Calculated properties

Cu2NiIr (P4mm, #99)
functional: PBEsol
bulk modulus: 222 GPa

Sn8NbTa3 (P422, #89)
functional: PET-OMat-S (machine-learned potential)
bulk modulus: 85 GPa

GaIn3As2Sb2 (Amm2, #38)
functional: PBEsol
bulk modulus: 50 GPa

Ru8Si3Ge9 (P1)
functional: PET-MAD-S 1.6 (machine-learned potential)
bulk modulus: 162 GPa